DFT results

1. Ru(0001), with a quarter layer of O in hcp hollows (2×2), surface Ru atom (bonded to O and 9 Ru, and to Cl of the adsorbate; 1.1 Å below the adsorbate-free surface's top heavy atom; one of 2 alike) beside intact adsorbed NbCl5, coverage 0.99 per nm²: PBEsol ΔSCF on r2SCAN+rVV10 geometries (remark: its lab check passed, but had no case like this) Ru 3d5/2 core-level binding energy (CLBE, Fermi-level reference, aligned to one measured peak) 280.14 eV, ruthenium 3d5/2 core-electron binding energy shift (ΔCEBE) from the same level in the substrate 0.15 eV